MgVO3 (Cmcm), In substituting for Mg, 1 in 6
functional: GGA-PBEsol
substitution energy E_sub: 4.41 eV

Al2In2NP3 (Pmm2), germanium substituting for phosphorus (Ge_P) (site 1 of 2), 1 of 12 replaced
functional: AM05
remark: doubtful: it includes the strain energy of another functional's geometry
substitution energy E_sub: 1.82 eV

MgZrSb2 (P-3m1), Ag substituting for Mg, 1 in 9
functional: HSE06 hybrid DFT
substitution energy E_sub: 1.06 eV

Pd13Al9 (P-3m1), Sn substituting for Al (site 1 of 3), 1 in 18
functional: HSE06 hybrid DFT
remark: doubtful
substitution energy E_sub: 0.82 eV

cubic FeBaO3, zirconium substituting for barium (Zr_Ba), 1 of 8 replaced
functional: r2SCAN meta-GGA
remark: doubtful: it includes the strain energy of another functional's geometry
substitution energy E_sub: -1.88 eV

Ru2B3 (P63/mmc), Na substituting for Ru, 1 in 16
functional: r2SCAN meta-GGA
substitution energy E_sub: 5.04 eV

PtMg2Sr (R3m), iridium substituting for platinum (Ir_Pt), 1 of 8 replaced
functional: r2SCAN meta-GGA
substitution energy E_sub: 1.24 eV

YRu4P12 (Im-3), S substituting for P, 1 in 24
functional: GGA-PBEsol
substitution energy E_sub: -0.26 eV

RbAmCO5 (P63/mmc), W substituting for Am, 1 in 6
functional: GGA-PBEsol
remark: doubtful
substitution energy E_sub: 4.39 eV

Al2Nb4CN (P-3m1), tantalum substituting for niobium (Ta_Nb) (next to 3 C), 1 of 16 replaced
functional: r2SCAN meta-GGA
substitution energy E_sub: 0.01 eV

Fe4MoHf (F-43m), scandium substituting for hafnium (Sc_Hf), 1 of 4 replaced
functional: MACE-MPA-0 (machine-learned potential)
substitution energy E_sub: 0.30 eV

NaAgCl6 (P-1), Br substituting for Cl (3-fold site), 1 in 24
functional: DFT-LDA
remark: doubtful: it includes the strain energy of another functional's geometry
substitution energy E_sub: 0.09 eV

In3Pd2 (P-3m1), iridium substituting for palladium (Ir_Pd), 1 of 12 replaced
functional: HSE06 hybrid DFT
remark: doubtful: it includes the strain energy of another functional's geometry
substitution energy E_sub: 0.79 eV

mu-Ni6Ta7, tungsten substituting for tantalum (W_Ta) (15-fold site), 1 of 28 replaced
functional: r²SCAN+SOC
remark: doubtful: it includes the strain energy of another functional's geometry
substitution energy E_sub: 0.56 eV

ordered Cd0.25Hg0.75Te (Pmn21), antimony substituting for tellurium (Sb_Te) (site 2 of 3), 1 of 16 replaced
functional: r2SCAN meta-GGA
substitution energy E_sub: 1.16 eV

InSb2O4Br (P4/mmm), iodine substituting for bromine (I_Br), 1 of 4 replaced
functional: SOGGA
remark: doubtful: it includes the strain energy of another functional's geometry
substitution energy E_sub: 0.56 eV